Compound & Symmetry & Functional & Result \\
\hline
C$_{20}$H$_{30}$MnN$_{16}$O$_{4}$S$_{2}$ & #2 & r2SCAN+rVV10 & stiffness coefficient c$_{44}$ 5.1 GPa; stiffness coefficient c$_{55}$ 7.4 GPa; stiffness coefficient c$_{66}$ 5.0 GPa; stiffness coefficient c$_{14}$ -0.2 GPa; stiffness coefficient c$_{15}$ 3.3 GPa; stiffness coefficient c$_{16}$ 1.3 GPa \\
SrMn$_{6}$O$_{11}$ & #36 & r2SCAN+U & stiffness coefficient c$_{44}$ 80.6 GPa; stiffness coefficient c$_{55}$ 60.0 GPa; stiffness coefficient c$_{66}$ 53.9 GPa \\
HfTi$_{3}$P$_{2}$ & #107 & r2SCAN & stiffness coefficient c$_{11}$ 243 GPa; stiffness coefficient c$_{12}$ 134 GPa; stiffness coefficient c$_{13}$ 96.5 GPa; stiffness coefficient c$_{33}$ 326 GPa; stiffness coefficient c$_{44}$ 87.4 GPa; stiffness coefficient c$_{66}$ 134 GPa \\
AgMnPO$_{4}$ & #2 & r2SCAN+U & stiffness coefficient c$_{24}$ 17.0 GPa; stiffness coefficient c$_{25}$ -8.3 GPa; stiffness coefficient c$_{26}$ 6.8 GPa; stiffness coefficient c$_{34}$ 17.7 GPa; stiffness coefficient c$_{35}$ -6.9 GPa; stiffness coefficient c$_{36}$ -1.6 GPa \\